Simulation summary

1. antiparallel bilayer of WSi2N4 midway between AbBcBbA BaAcAaB and AbBcBbA CbBaBbC stacking, stacking notation starts at the bottom, capitals mark anions: optB86b-vdW (remark: not checked against measurements; sensitive to the choice of valence shells) energy relative to AbBcBbA BaAcAaB stacking 32.38 meV per unit cell, interlayer spacing between the facing atomic planes 3.081 Å